Computed values

Crystal, Symmetry, Method, Mean distance from Ca to its 6 nearest neighbours [Å], Mean distance from Sr to its 6 nearest neighbours [Å]
monoclinic Zn₄CaSrP₄, No. 12, DFT (r2SCAN), 2.985, 3.015